| Crystal | Symmetry | Method | Mean Bader effective charge QB of C [e] | Mean Bader effective charge QB of H [e] | Mean Bader effective charge QB of O [e] | Mean Bader effective charge QB of N [e] | Mean Bader effective charge QB of Cl [e] |
|---|---|---|---|---|---|---|---|
| monoclinic C7H14ClNO2 | P2_1/m, monoclinic | r²SCAN+rVV10 | 0.29 | 0.16 | -1.23 | -1.12 | -0.76 |